Simulation summary

When PtPd5 in No. 12 is calculated with DFT-PBEsol, the bulk modulus is 219 GPa. When MoW3Pt8 in No. 71 is calculated with EAM (force field), the bulk modulus is 215 GPa. When Ti3Mo2Ni in No. 123 is calculated with DFT-HSE06, the density of states within about 0.4 eV of the Fermi level is 0.836 states/eV per atom. When V substituting for Zn in rock-salt ZnO in Fm-3m (12.5% V) is calculated with DFT-PBEsol (remark: doubtful: the moment doesn't fit the electron count, so bands are partly filled on this k-mesh), the net spin moment of the cell is 2.76 μB and the largest spin moment on one atom is 2.182 μB. We ran HSEsol on a (001) slab of ZnGeO3 (zinc metagermanate) in No. 62 (10.0 Å thick film) and found that its electron affinity is 5.04 eV. We ran DFT-PBEsol on TiMn2Pt3 in No. 65 (remark: not the ground state) and found that its net moment is 1.16 μB/atom. We ran PET-OMat-S+D3(BJ) (machine-learned potential) on a (100) slab of KNa2VO4 in No. 121 (14.3 Å thick film) and found that its surface energy is 0.70 J/m2. We ran DFT-PBEsol on a (001) slab of Au4Cu4Sn in No. 87 (6.5 Å thick film) (remark: doubtful) and found that its density of states within about 0.2 eV of the Fermi level is 0.422 states/eV per atom. When Ga3AlP3Sb in No. 25 is calculated with mBEEF, the calculated widest gap near the Fermi level is 1.085 eV and the calculated gap between filled and empty levels is 1.085 eV. When a (100) slab of HfTiC2 in No. 59 (9.5 Å thick film) is calculated with r²SCAN+rVV10, the work function is 3.57 eV. When MnPtSe2S2 in P2/m is calculated with PBE0-1/3 (remark: not the ground state), the calculated band gap is 0.43 eV. When a neutral nitrogen vacancy (VN) in Sr2PtAuN in No. 123 (supercell of 30 atoms) is calculated with vdW-DF3-opt1, the density of states within about 0.4 eV of the Fermi level is 0.479 states/eV per atom. When strontium substituting for zirconium (SrZr) (8-fold site) in Zr3GeO8 in No. 121 (1 of 6 replaced) is calculated with DFT-r2SCAN, the net spin moment of the cell is 2 μB and the largest spin moment on one atom is 0.352 μB. When a (110) slab of HfTi4N5 in No. 139 (8.6 Å thick film) is calculated with AM05, the calculated band gap is 0.00 eV. We ran DFT-HSE06 on Ti5Ta5Si6 in No. 38 and found that its density of states within about 0.4 eV of the Fermi level is 0.511 states/eV per atom. When rhodium substituting for titanium (RhTi) in anatase titanium(IV) oxide in No. 141 (1 of 10 replaced) is calculated with vdW-DF2, the net spin moment of the cell is 1 μB and the largest spin moment on one atom is 0.574 μB. We ran DFT-HSE06 on Al substituting for Hg in HgZn3O4 in Pmn21 (1 in 4) (remark: doubtful: it includes the strain energy of another functional's geometry) and found that its substitution energy is -5.96 eV. We ran r²SCAN+rVV10+SOC on Pd7Au5 in C2/m (remark: doubtful: it includes the strain energy of another functional's geometry) and found that its energy of formation is -0.07 eV/atom. When a neutral Sn vacancy (next to 2 Cu and 6 Ni) in AgCuNiSn in R-3m (32-atom cell, from the pure elements) is calculated with SevenNet-l3i5 (machine-learned potential), the defect formation energy is 1.09 eV. We ran DFT-PBEsol on Rb6TeSe5 in No. 157 and found that its highest zone-centre vibration of the computed cell is 246.6 cm⁻¹. When a neutral tantalum interstitial (Ta(i)) in TiTa2VC3 in No. 160 (supercell of 28 atoms) is calculated with r²SCAN+D3(BJ)-ATM+SOC, the density of states within about 0.4 eV of the Fermi level is 0.435 states/eV per atom. When a (10-10) slab of Ti2PtAl3 in No. 194 (13.4 Å thick film) is calculated with DFT-r2SCAN (remark: doubtful: it includes the strain energy of another functional's geometry), the surface energy is 1.68 J/m2. When neutral selenium on the lead site (SePb) in PbCd3SSe3 in No. 25 (supercell of 32 atoms) is calculated with DFT (LDA), the calculated widest gap near the Fermi level is 0.888 eV and the calculated gap between filled and empty levels is 0.888 eV. When silver substituting for molybdenum (AgMo) in TaNbMoCr in No. 216 (1 of 8 replaced) is calculated with DFT-PBEsol, the density of states within about 0.4 eV of the Fermi level is 0.857 states/eV per atom. We ran DFT-r2SCAN on a (100) slab of Sr2Ca2Bi2S in No. 139 (5.2 Å thick film) and found that its ionization energy is 3.51 eV. We ran DFT-PBEsol on ScAgGa in No. 71 and found that its energy of formation is -0.46 eV/atom. We ran HSEsol on a (11-20) slab of Au2In2SnBi in No. 160 (6.9 Å thick film) (remark: doubtful: it includes the strain energy of another functional's geometry) and found that its surface energy is 0.67 J/m2. We ran DFT-HSE06 on a (010) slab of PdNiSn4 in No. 14 (10.4 Å thick film) and found that its work function is 4.32 eV. When SrAu4ZnIn in No. 119 is calculated with DFT-r2SCAN, the density of states within about 0.2 eV of the Fermi level is 0.358 states/eV per atom. When a neutral Ni vacancy (next to 6 Mn, 4 Ni and 2 Pt) in Mn5PtNi6 in Pmmm (24-atom cell) is calculated with DFT-r2SCAN (remark: doubtful: it relaxed to a cell whose proportions differ from the given one's by over 8%), the density of states within about 0.4 eV of the Fermi level is 0.508 states/eV per atom, the spin polarisation near the Fermi level is -39.56 %, the net spin moment of the cell is 46.93 μB and the largest spin moment on one atom is 3.875 μB. When iodine substituting for sulfur (I(S)) (site 2 of 3) in a sheet of MoVS3Se (5.56% I doping) is calculated with MGGAC, the density of states within about 0.4 eV of the Fermi level is 0.452 states/eV per atom. When SnSSe in No. 15 is calculated with rVV10, the hole mass (harmonic mean over directions) is 0.538 m_e.